First-principles data

orthorhombic In8Ag3Sr3 (Immm) | DFT-r2SCAN | R at λ = 450 nm: 64 % | R at λ = 550 nm: 62 % | R at λ = 633 nm: 62 % | R at λ = 650 nm: 62 %
monoclinic Ti8O2N3 (C2/m) | DFT-r2SCAN | R at λ = 450 nm: 58 % | R at λ = 550 nm: 59 % | R at λ = 633 nm: 60 % | R at λ = 650 nm: 61 %
orthorhombic Sn3In3RhNi5 (Pmm2) | DFT-r2SCAN | R at λ = 450 nm: 39 % | R at λ = 550 nm: 50 % | R at λ = 633 nm: 62 % | R at λ = 650 nm: 64 %
tetragonal AgLa2Sb (P4/mmm) | r²SCAN+rVV10 | R at λ = 450 nm: 42 % | R at λ = 550 nm: 43 % | R at λ = 633 nm: 43 % | R at λ = 650 nm: 44 %
tetragonal Ga4Zn3ScLa2 (P-4m2) | DFT-r2SCAN | R at λ = 450 nm: 55 % | R at λ = 550 nm: 57 % | R at λ = 633 nm: 61 % | R at λ = 650 nm: 61 %
tetragonal Rh4CaP2 (P4_2/mnm) | DFT-r2SCAN | R at λ = 450 nm: 61 % | R at λ = 550 nm: 63 % | R at λ = 633 nm: 63 % | R at λ = 650 nm: 63 %
tetragonal Ir4Sr2Ge3As (P-4m2) | DFT-r2SCAN | R at λ = 450 nm: 43 % | R at λ = 550 nm: 51 % | R at λ = 633 nm: 58 % | R at λ = 650 nm: 59 %
tetragonal Al3Ga4AgBa2 (P-4m2) | DFT-r2SCAN | R at λ = 450 nm: 57 % | R at λ = 550 nm: 58 % | R at λ = 633 nm: 54 % | R at λ = 650 nm: 54 %
hexagonal Au3Ca5 (P6_3/mcm) | DFT-r2SCAN | R at λ = 450 nm: 75 % | R at λ = 550 nm: 77 % | R at λ = 633 nm: 75 % | R at λ = 650 nm: 75 %
tetragonal Pd2LuSi2 (I4/mmm) | DFT-r2SCAN | R at λ = 450 nm: 44 % | R at λ = 550 nm: 53 % | R at λ = 633 nm: 59 % | R at λ = 650 nm: 60 %
Cu6GaSi (P-6m2) | DFT-r2SCAN | R at λ = 450 nm: 50 % | R at λ = 550 nm: 42 % | R at λ = 633 nm: 69 % | R at λ = 650 nm: 76 %
D024 Ni3Ti | DFT-r2SCAN | R at λ = 450 nm: 69 % | R at λ = 550 nm: 67 % | R at λ = 633 nm: 65 % | R at λ = 650 nm: 64 %
HoAl2 (Fd-3m) | DFT-r2SCAN | R at λ = 450 nm: 58 % | R at λ = 550 nm: 66 % | R at λ = 633 nm: 62 % | R at λ = 650 nm: 61 %
hexagonal Ta4MgSe8 (P6_3/mmc) | DFT-r2SCAN | R at λ = 450 nm: 33 % | R at λ = 550 nm: 29 % | R at λ = 633 nm: 30 % | R at λ = 650 nm: 30 %
hexagonal Y4GaC2Bi (P-6m2) | DFT-r2SCAN | R at λ = 450 nm: 39 % | R at λ = 550 nm: 48 % | R at λ = 633 nm: 51 % | R at λ = 650 nm: 51 %
tetragonal Al3NiLa (I4mm) | DFT-r2SCAN | R at λ = 450 nm: 53 % | R at λ = 550 nm: 51 % | R at λ = 633 nm: 55 % | R at λ = 650 nm: 55 %